Calculated properties

| crystal | symmetry | system | theory | change in volume [%] |
|---|---|---|---|---|
| TiP-type ZrAs | P63/mmc | at 4 gigapascals | r²SCAN | -2.955 |